Calculated properties

Formula & Symmetry & System & Functional & Cathodic limit vs. Li [V] & Gravimetric lithium storage capacity in the initial reduction step [mAh/g] \\
\hline
Lu3TaO7 (lutetium tantalum oxide) & P1 & metal: Li & r²SCAN & 1.12 & 49 \\
Cd2Ta2O7 (cadmium tantalum oxide) & Fd-3m & metal: Li & r²SCAN & 2.22 & 77 \\